First-principles data

* rhombohedral ordered Ge0.5Si2.5N4 (space group #166), (0001) biaxial strain, ε = -1%: PBEsol static dielectric constant 12.9
* SnSiO4 (space group R-3m): PBE lowest optical phonon at the zone centre (negative if imaginary) -240.5 cm⁻¹